DFT results

Within r2SCAN+rVV10, the reaction H2S(g) → SH* + H* (dissociative adsorption) at neighbouring atoms of two dimers in one row (bare Si and bare Si) on otherwise H-covered Si(001)-2×1 (2.36 nm² cell) is found to have an interatomic distance of the newly created S-Si bond in the reaction product of 2.16 Å and an interatomic distance of the newly created H-Si bond in the reaction product of 1.49 Å.